[DD-r2SCANH] monoclinic H7NSSi2 (space group Cc): calculated electronic band gap = 5.16 eV